Q: What does GGA-PBEsol give for Fe4NiGa5 (P4/mmm)?
A: The magnetization M is 0.23 μB per atom.